low-density a-InGaZnO₄ (ρ = 5.24 g/cm³), In atom (with a share of the trapped electrons; neighbours O at 2.08, 2.21 and 2.25 Å; nearest metal Zn at 2.66 Å; 2.96 Å from the defect) at interstitial H (charge -1; as a hydroxyl; nearest metals Ga at 2.5 Å, In at 2.6 Å, In at 2.9 Å, Ga at 2.9 Å and In at 3.0 Å) by LAK on r²SCAN geometries (remark: such values missed their lab check, which had only other elements; a learned potential made the glass; metals trap two of the electrons, and in HSE06 such forms are almost never as stable as charge +1; includes a lasting rearrangement of the glass) → nuclear quadrupole interaction constant C_Q(¹¹⁵In) -444 MHz, η (EFG) 0.23